Simulation summary

Within r2SCAN, orthorhombic intermetallic ScMgAg (Pnma, orthorhombic) is found to have a volume per atom of 21 Å³ per atom.